Calculated properties

Calculations on intermetallic NbNi14Sn in P4/mmm, #123 with r2SCAN meta-GGA yield a Bader partial charge averaged over Nb sites of 1.24 e, a Bader partial charge averaged over Ni sites of -0.13 e and a Bader partial charge averaged over Sn sites of 0.61 e.
With r2SCAN meta-GGA, we obtain for sodium magnesium cadmium chloride (Na2MgCdCl6) in R3, #146 a Bader partial charge averaged over Na sites of 0.89 e, a Bader partial charge averaged over Mg sites of 1.75 e, a Bader partial charge averaged over Cd sites of 1.25 e and a Bader partial charge averaged over Cl sites of -0.79 e.
Calculations on CsV3F9 in P6/mmm with r2SCAN+U yield a Bader partial charge averaged over Cs sites of 0.94 e, a Bader partial charge averaged over V sites of 2.00 e and a Bader partial charge averaged over F sites of -0.77 e.
Calculations on intermetallic LuBe13 in Fm-3c, #226 with r2SCAN meta-GGA yield a Bader partial charge averaged over Lu sites of 1.59 e and a Bader partial charge averaged over Be sites of -0.12 e.
With r2SCAN meta-GGA, we obtain for intermetallic Ba2Pd3Ga5 in Ibam, #72 a Bader partial charge averaged over Ba sites of 1.23 e, a Bader partial charge averaged over Pd sites of -0.81 e and a Bader partial charge averaged over Ga sites of -0.01 e.
Calculations on intermetallic Y5In2Ga2 in Cmce, #64 with r2SCAN meta-GGA yield a Bader partial charge averaged over Y sites of 1.50 e, a Bader partial charge averaged over In sites of -1.75 e and a Bader partial charge averaged over Ga sites of -2.00 e.
With r2SCAN+rVV10, we obtain for europium silver tin selenide (EuAg2SnSe4) in I222, #23 a Bader partial charge averaged over Ag sites of 0.29 e, a Bader partial charge averaged over Eu sites of 1.53 e, a Bader partial charge averaged over Sn sites of 1.26 e and a Bader partial charge averaged over Se sites of -0.84 e.
Calculations on Ag4GeO4 in P-1 with r2SCAN meta-GGA yield a Bader partial charge averaged over Ag sites of 0.59 e, a Bader partial charge averaged over Ge sites of 2.39 e and a Bader partial charge averaged over O sites of -1.19 e.